| formula | space group | functional | result |
|---|---|---|---|
| trigonal Cs4Cu6S5 | P31m, #157 | r²SCAN+SOC | SOC-induced valence-band spin splitting 0.00 meV; SOC-induced conduction-band spin splitting 0.00 meV |
| C14H13PS | P21 | r²SCAN+SOC | SOC-induced valence-band spin splitting 18 meV; SOC-induced conduction-band spin splitting 0.00 meV |
| triclinic C8H10Br2N6O2Zn | P-1, #2 | r²SCAN+SOC | SOC-induced valence-band spin splitting 0.00 meV; valence-band linear Rashba/Dresselhaus spin-splitting coefficient 0.00 eV Å; SOC-induced conduction-band spin splitting 0.00 meV; linear spin-splitting coefficient of the conduction band 0.00 eV Å |
| triclinic LiPdO2 | P-1, #2 | r²SCAN+SOC | SOC-induced valence-band spin splitting 0.00 meV; valence-band linear Rashba/Dresselhaus spin-splitting coefficient 0.00 eV Å; SOC-induced conduction-band spin splitting 0.00 meV; linear spin-splitting coefficient of the conduction band 0.00 eV Å |